compound  case  functional  remark  result
bare (10-10) facet of hexagonal wurtzite ZnO  Si atom (in H2ISi; bonded to 2 H and I, and to O of the surface) of reacted SiH2I2 (split into H2ISi (on O and Zn) and I (on Zn)), 0.75 nm⁻² coverage  r²SCAN+rVV10  other products may be lower  length of the Si–H bond 1.47 Å; length of the Si–I bond 2.59 Å; Si(adsorbate)-O(surface) bond distance 1.61 Å; Δz above the uppermost heavy atom of the adsorbate-free surface 1.8 Å
(2×1)-reconstructed Si(100) surface with each dimer atom capped by one H  surface Si atom (bonded to H and 3 Si, and to Cu of the adsorbate; level with the adsorbate-free surface's top heavy atom) beside the adsorbed product of the step Si-H* + Cu(hfac)2 → Si-Cu(hfac)* + Hhfac, 0.85 nm⁻² coverage  r²SCAN+rVV10  the product may have lower forms  length of the Si–H bond 1.50 Å; Si-Si bond length (min) 2.35 Å; maximum bond distance r_max(Si–Si) 2.40 Å; silicon–copper bond distance to the adsorbate 2.64 Å
(101) surface of α-cristobalite SiO2 with a single-silanol density of 4.9 nm⁻²  Si atom (in C4H12NO3Si; bonded to 2 H and N, and to O of the surface) of the adsorbed product of the step O-SiH2(NEt2)* + O3 → O-SiH2(NEtCHMe-OOOH)* (earlier: SiH2(NEt2)2 binds at O-H and loses NEt2 as HNEt2), 0.61 nm⁻² coverage  r²SCAN+rVV10  the product may have lower forms  length of the Si–H bond 1.48 Å; length of the Si–N bond 1.73 Å; Si(adsorbate)-O(surface) bond distance 1.63 Å; Δz above the uppermost heavy atom of the adsorbate-free surface 1.5 Å